First-principles data

When amorphous Sb39Ge21Se40 is calculated with r²SCAN+rVV10 (remark: a learned potential made the glass; its conductivities tend to be high), the Cahill-Pohl minimum thermal conductivity at 300 K is 0.31 W/(m K), the Cahill-Pohl minimum thermal conductivity at high temperature is 0.32 W/(m K), the longitudinal speed of sound is 2.60 km/s and the transverse speed of sound is 1.43 km/s.
We ran r²SCAN+rVV10 on a-Hf₀.₇₆Al₀.₁₈La₀.₀₆O₁.₂₇₆N₀.₄₀₃ (remark: a learned potential made the glass) and found that its Cahill-Pohl minimum thermal conductivity at 300 K is 0.95 W/(m K), its Cahill-Pohl minimum thermal conductivity at high temperature is 1.1 W/(m K), its longitudinal speed of sound is 5.10 km/s and its transverse speed of sound is 2.65 km/s.
When amorphous Sb18Se53S29 is calculated with r²SCAN+rVV10 (remark: a learned potential made the glass; its conductivities tend to be high), the Cahill-Pohl minimum thermal conductivity at 300 K is 0.26 W/(m K), the Cahill-Pohl minimum thermal conductivity at high temperature is 0.26 W/(m K), the longitudinal speed of sound is 2.17 km/s and the transverse speed of sound is 1.14 km/s.
When amorphous 22TiO₂–78TeO₂ (mol%) is calculated with r²SCAN+rVV10 (remark: a learned potential made the glass), the Cahill-Pohl minimum thermal conductivity at 300 K is 0.64 W/(m K), the Cahill-Pohl minimum thermal conductivity at high temperature is 0.67 W/(m K), the longitudinal speed of sound is 3.46 km/s and the transverse speed of sound is 1.94 km/s.
We ran r²SCAN+rVV10 on a-Si₀.₇₅Zr₀.₂₅O₀.₆₈₇N₀.₈₇₅ (remark: a learned potential made the glass) and found that its Cahill-Pohl minimum thermal conductivity at 300 K is 1.3 W/(m K), its Cahill-Pohl minimum thermal conductivity at high temperature is 1.6 W/(m K), its longitudinal speed of sound is 7.27 km/s and its transverse speed of sound is 4.10 km/s.
We ran r²SCAN+rVV10 on a-C₉₅Si₅ (density 3.450 g/cm³) (remark: a learned potential made the glass; the glass is under strong stress) and found that its Cahill-Pohl minimum thermal conductivity at 300 K is 1.8 W/(m K), its Cahill-Pohl minimum thermal conductivity at high temperature is 6.1 W/(m K), its longitudinal speed of sound is 16.1 km/s and its transverse speed of sound is 10.3 km/s.
When a-Ge₄₂S₃₅Se₂₃ is calculated with r²SCAN+rVV10 (remark: a learned potential made the glass; its conductivities tend to be high), the Cahill-Pohl minimum thermal conductivity at 300 K is 0.38 W/(m K), the Cahill-Pohl minimum thermal conductivity at high temperature is 0.39 W/(m K), the longitudinal speed of sound is 2.87 km/s and the transverse speed of sound is 1.61 km/s.
When amorphous 60HfO₂–33SrO–7TiO₂ (mol%) is calculated with r²SCAN+rVV10 (remark: a learned potential made the glass), the Cahill-Pohl minimum thermal conductivity at 300 K is 0.79 W/(m K), the Cahill-Pohl minimum thermal conductivity at high temperature is 0.85 W/(m K), the longitudinal speed of sound is 4.41 km/s and the transverse speed of sound is 2.29 km/s.